Li4VTcO8 (space group F-43m) / r²SCAN / theoretical density 3.54 g/cm^3 / atomization energy per atom 5.03 eV/atom